First-principles data

With r2SCAN, we obtain for LuYO3 (lutetium yttrium oxide) (Pnma) a field gradient Vzz (Lu) of 15.0 ×10²¹ V/m², a field gradient's asymmetry (Lu) of 0.49, a quadrupole coupling size (Lu) of 1262 MHz, a highest NQR line (Lu) of 264 MHz, a field gradient Vzz (Y) of -11.4 ×10²¹ V/m² and a field gradient's asymmetry (Y) of 0.76.
With r²SCAN+rVV10, we obtain for Rb8OBr3Cl3 (R-3m) a field gradient Vzz (O) of 0.014 ×10²¹ V/m², a field gradient's asymmetry (O) of 0.00, a quadrupole coupling size (O) of 0.0084 MHz, a highest NQR line (O) of 0.0025 MHz, a field gradient Vzz (Br) of -1.35 ×10²¹ V/m² and a field gradient's asymmetry (Br) of 0.83.
Calculations on Sr2AcNpN4 (P2/m) with r2SCAN yield a field gradient Vzz (Ac) of -60.4 ×10²¹ V/m² and a field gradient's asymmetry (Ac) of 0.63.
With r2SCAN, we obtain for LaFe2Si (R-3m) a field gradient Vzz (La) of -15.9 ×10²¹ V/m², a field gradient's asymmetry (La) of 0.00, a quadrupole coupling size (La) of 79.4 MHz, a highest NQR line (La) of 17.0 MHz, a field gradient Vzz (Fe) of 5.65 ×10²¹ V/m² and a field gradient's asymmetry (Fe) of 0.00.